Calculated properties

MgLu2S4 (I41/amd), Cd substituting for Mg, 1 in 4 by SCAN (remark: doubtful: it includes the strain energy of another functional's geometry) → substitutional energy 1.8 eV
Al4P3As (R3m), (11-20) surface, 9.8 Å film by r²SCAN → conduction band minimum below the vacuum level 4.6 eV